Simulation summary

Ga4CO4 (I-4) by SevenNet-l3i5+D3(BJ) (machine-learned potential) => shear modulus (Hill average) 42.04 GPa, Young's modulus (Hill average) 111.0 GPa, elastic constant C11 136.3 GPa, elastic constant C12 82.41 GPa, elastic constant C13 88.53 GPa, elastic constant C33 135.2 GPa
Sr2MnO3 (Immm) by PBEsol => density of states within about 0.2 eV of the Fermi level 0.181 states/eV per atom, spin polarisation near the Fermi level -21.15 %, largest spin moment on one atom 2.722 μB
PNSe (I212121) by r2SCAN => volume 19.7 Å³ per atom
HfMn2Pt9 (P-3m1) by PBEsol => bulk modulus 249 GPa